DFT results

| compound | space group | system | method | result |
|---|---|---|---|---|
| IrRu3Pt2Ni2Si8 | Cm | - | r2SCAN meta-GGA | Ir–neighbour distance averaged over the 6 closest atoms 2.492 Å; Ru–neighbour distance averaged over the 6 closest atoms 2.467 Å |
| hexagonal YGaO3 | P63cm | Cu substituting for Ga, 1 in 6 | PBEsol+DMFT | maximum long-time d-shell magnetic moment in the paramagnetic phase 0.000 μ_B; instantaneous d-shell moment (maximum over sites) 0.829 μ_B |